DFT (PBE) predicts that orthorhombic perovskite RuSrO3 has a largest local moment of 1.09 μ_B, a magnetization of 0.37 T, an abs(P(EF)) of 78 % and an E(lowest non-FM order) − E(FM) of 16 meV per magnetic atom. Experimentally, it has an ordered moment of 1.4 μB (perovskite, for Ru, neutron diffraction) and a saturation magnetisation of 0.25 T (orthorhombic, 0 K). r2SCAN meta-GGA predicts that Co2NaRbO4 [#82] has a largest local moment of 2.60 μ_B, a magnetization of 0.00 T and an E(lowest non-FM order) − E(FM) of -199 meV per magnetic atom.